DFT results

enstatite (magnesium metasilicate) | r2SCAN meta-GGA | net magnetic moment μ: 0.00 Bohr magnetons per atom
strontium magnesium fluoride (SrMgF₄) [Cmc2₁] | r2SCAN+rVV10 | net magnetic moment μ: 0.00 Bohr magnetons per atom